Calculated properties

We ran r²SCAN ΔSCF on r²SCAN+rVV10 geometries on an S atom (bonded to O and Hf of the surface) of adsorbed atomic S on HfO2(-111) (monoclinic, hydroxylated, 2.3 terminal OH nm⁻² + 2.3 bridging OH nm⁻²) (coverage 0.76 per nm²) (remark: its lab check passed, but had no case like this; a bond of the surface opens) and found that its S 2p3/2 binding energy (referenced to the vacuum level of the adsorbate-free surface, calibrated to one measured line) is 167.50 eV.